Computed values

Q: What does transition-state theory on rev-vdW-DF2//r²SCAN+rVV10 (no better than guessing on published processes) give for the initial uptake of HfCl4 after the inhibitor bis(dimethylamino)dimethylsilane (100 Pa; a full layer wherever it stays) on bare Mo(110) as against amorphous SiO2 with 4.1 × 10¹⁴ OH/cm² (precursor pressure at the surface 10 Pa) (remark: this method missed its lab check on sticking probabilities; first steps on ideal surfaces, not a film's selectivity; one patch of a glass that a learned potential made; the slab has a lower form; this approach missed its lab check on selectivity; uptake on Mo(110) is rough; uptake on SiO2 is rough)?
A: The log10 of the uptake selectivity for Mo(110) over SiO2 (ratio of rates) at 150 °C is -6.6 and the log10 of the uptake selectivity for Mo(110) over SiO2 (ratio of rates) at 250 °C is -5.1.